Calculated properties

formula & case & method & remark & result \\
\hline
aqueous oxidation of the Si-Si bond of Si(SiH3)(OH)2-SiH3 (a cluster model of silicon) by peracetic acid with HF & 3 extra waters included explicitly, relative to the preassociated etchant at 1 M, multistep oxidation path & ωB97M-V/C-PCM//B3LYP-D4 & this method missed its lab check & Gibbs free energy barrier at 25 °C (largest rise from the reactants or any preceding minimum) 83.3 kJ/mol; log10 of the Eyring rate constant per bond (s⁻¹) at 25 °C and 1 M preassociated etchant -1.8 \\
splitting of the SiH(OH)-Si bond by H2O at a (100)-type edge atom of a water-solvated ten-atom silicon cage with dangling bonds saturated by hydrogen & +3 explicit H2O, pure H2O, direct, no adduct & LC-ωPBE-D3(BJ)/SMD//B3LYP-D4 & this method missed its lab check & Gibbs free energy barrier at 25 °C (largest rise from the reactants or any preceding minimum) 92.1 kJ/mol; log10 of the pseudo-first-order Eyring rate constant per bond in s⁻¹ at 25 °C in pure water -3.3 \\